Task: estimate the DFT-r2SCAN result for Y3C2 (#166) (ε_biax = +1.6% in the (11-20) plane).
Answer: N(E) within ~0.2 eV of EF 0.251 states/eV per atom

Task: estimate the OFR2 result for Ti2Ir2Co2CdGa (P-4m2).
Answer: volume 13.8 Å^3/atom

Q: What does DFT-PBEsol give for double perovskite La2ZnPtO6?
A: The lowest zone-centre optic mode frequency (negative when imaginary) is 73.32 1/cm.

Task: estimate the TM result for TiMoCo3Pt3 (#115) (same cell size and shape as TiMoCo3Al3).
Answer: magnetic moment per atom 0.39 μB/atom

Task: estimate the modified Tersoff (force field) result for silicon (#206) (ε_[001] = +3.6%, uniaxial).
Answer: ΔE vs. the undeformed cell -4.924 meV atom⁻¹ and σ_uniaxial (tensile > 0) -2.351 GPa

Task: estimate the rSCAN result for K2RuH6 (#164) (remark: doubtful).
Answer: harmonic mean of the directional hole effective masses 8.436 m₀

Task: estimate the PET-MAD-S 1.6 (machine-learned potential) result for TaTiPtAl3 (#164) (P-3m1-type order, 62% pairs of dissimilar atoms).
Answer: bulk modulus B 168 GPa

Q: What does TASK give for ZnHgSSe (#156)?
A: The effective mass of electrons is 0.13 m₀.

Task: estimate the DFT-PBEsol result for HgMoO4 (P2/c).
Answer: harmonic mean of the directional hole effective masses 0.977 m₀ and median optical transition energy 4.515 eV

Q: What does DFT-r2SCAN give for fcc tantalum?
A: The N(E) within ~0.2 eV of EF is 1.107 states/eV per atom, the average electron speed at the Fermi level is 5.850 10⁵ m/s and the energy per atom referenced to the Pm-3n structure is 229.0 meV atom⁻¹.

Q: What does DFT-r2SCAN give for Si5Ge4Sn (#44) (remark: doubtful: the gap is so narrow that the bands may be inverted)?
A: The harmonic mean of the directional hole effective masses is 0.152 m₀.

Q: What does vdW-DF3-opt1 give for LaPdAl5 (#123)?
A: The lowest zone-centre optic mode frequency (negative when imaginary) is 114.7 1/cm.